Formula  Case  Functional  Remark  Magnetic moment [Bohr magnetons per atom]
trirutile Ta2VO6  +3% equibiaxial strain in (001)  r2SCAN  not the ground state  0.33